Simulation summary

## bare anatase TiO2(101), I atom (bonded to Si, and to Ti of the surface; one of 2 alike) of intact adsorbed SiH2I2, coverage 0.86 per nm²
r²SCAN+rVV10 results
remark: at best metastable, as a reacted form is lower
iodine–silicon bond length: 2.45 Å
adsorbate–surface I–Ti bond length: 3.28 Å
vertical distance above the highest heavy atom of the adsorbate-free surface: 2.2 Å